- a-SiO2 slab with 4.1 surface OH per nm², tetrakis(dimethylamido)molybdenum adsorbed on a full inhibitor layer of bis(dimethylamino)dimethylsilane (bound by SiMe2(NMe2)2 + H* → SiC4H12N* + C2H7N; 2.1 per nm²), 1.45 nm² cell, gas at 10 Pa: transition-state theory on optB88-vdW//r²SCAN+rVV10 (remark: not checked against measurements; one patch of a glass that a learned potential made; the slab has a lower form; with estimated vibrations) log10 of the equilibrium fractional coverage by the intact molecule at 250 °C, ignoring reactions -7.0
- clean (100) surface of TiN, MoCl5 adsorbed on a full inhibitor layer of CF3C2H4SH (bound by CF3C2H4SH → C3H4SF3* + ½ H2; 5.6 per nm²), 1.78 nm² cell, gas at 10 Pa: transition-state theory on r²SCAN+rVV10 (remark: not checked against measurements; with estimated vibrations) log10 of the equilibrium fractional coverage by the intact molecule at 400 °C, ignoring reactions -11.2
- bare W(110), tricarbonyl(trimethylenemethane)ruthenium adsorbed on a full inhibitor layer of butanethiol (bound by BuSH → C4H9S* + ½ H2; 6.1 per nm²), 1.48 nm² cell, gas at 10 Pa: transition-state theory on optB88-vdW//r²SCAN+rVV10 (remark: not checked against measurements; with estimated vibrations) log10 of the equilibrium fractional coverage by the intact molecule at 250 °C, ignoring reactions -10.4
- clean Cu(111) surface, SiH3(NSi2H6) adsorbed on a full inhibitor layer of butanethiol (bound by BuSH → C4H9S* + ½ H2; 6.1 per nm²), less one molecule per cell,, 1.48 nm² cell, gas at 10 Pa: transition-state theory on rev-vdW-DF2//r²SCAN+rVV10 (remark: not checked against measurements; with estimated vibrations) log10 of the equilibrium fractional coverage by the intact molecule at 250 °C, ignoring reactions -8.9
- a-HfO2 slab with 6.7 surface OH per nm², HfCl4 adsorbed on a full inhibitor layer of dichlorodimethylsilane (bound by SiMe2Cl2 + H* → SiC2H6Cl* + HCl; 3.3 per nm²), less one molecule per cell,, 1.19 nm² cell, gas at 10 Pa: transition-state theory on optB88-vdW//r²SCAN+rVV10 (remark: not checked against measurements; one patch of a glass that a learned potential made; with estimated vibrations) log10 of the equilibrium fractional coverage by the intact molecule at 250 °C, ignoring reactions -3.4
- amorphous Si3N4 film surface with NH2 and NH site densities of 4.3 and 4.3 nm⁻², respectively, bis(N,N'-diisopropylacetamidinato)manganese adsorbed, 2.33 nm² cell, gas at 10 Pa: transition-state theory on r²SCAN+rVV10 (remark: not checked against measurements; one patch of a glass that a learned potential made; the adsorbed molecule has a nearly broken bond; the slab has a lower form) log10 of the equilibrium fractional coverage by the intact molecule at 250 °C, ignoring reactions -5.7
- Mo(110), with half a layer of O in threefold hollows (2×1), HfCl4 adsorbed on a full inhibitor layer of aniline (bound by aniline → C6H6N* + ½ H2; 3.9 per nm²), 1.82 nm² cell, gas at 10 Pa: transition-state theory on rev-vdW-DF2//r²SCAN+rVV10 (remark: not checked against measurements; with estimated vibrations) log10 of the equilibrium fractional coverage by the intact molecule at 250 °C, ignoring reactions -9.9
- clean Ru(0001) surface, triisobutylaluminium adsorbed on a full inhibitor layer of butanethiol (bound by BuSH → C4H9S* + ½ H2; 5.7 per nm²), less one molecule per cell,, 1.57 nm² cell, gas at 10 Pa: transition-state theory on rev-vdW-DF2//r²SCAN+rVV10 (remark: not checked against measurements; with estimated vibrations) log10 of the equilibrium fractional coverage by the intact molecule at 250 °C, ignoring reactions -9.6
- Si(100)-2×1 fully covered by H–Si–Si–NH2 dimers with the same orientation along the row, bis(cyclopentadienyl)ruthenium adsorbed, 1.18 nm² cell, gas at 10 Pa: transition-state theory on rev-vdW-DF2//r²SCAN+rVV10 (remark: not checked against measurements) log10 of the equilibrium fractional coverage by the intact molecule at 250 °C, ignoring reactions -7.5
- Si0.5Ge0.5(100)-2×1 surface with one hydrogen atom bonded to each end of every dimer, SiCl4 adsorbed, 1.22 nm² cell, gas at 10 Pa: transition-state theory on r²SCAN+rVV10 (remark: not checked against measurements; one random arrangement of the alloy) log10 of the equilibrium fractional coverage by the intact molecule at 250 °C, ignoring reactions -9.4
- amorphous Al2O3 with 7.2 OH per nm², MoF6 adsorbed on a full inhibitor layer of acetic acid (bound by AcOH + OH* → C2H3O2* + H2O; 5.4 per nm²), 1.11 nm² cell, gas at 10 Pa: transition-state theory on r²SCAN+rVV10 (remark: not checked against measurements; one patch of a glass that a learned potential made; the inhibitors move aside, over an unknown barrier; the reference layer relaxed to a lower form; the slab has a lower form; with estimated vibrations) log10 of the equilibrium fractional coverage by the intact molecule at 400 °C, ignoring reactions -9.2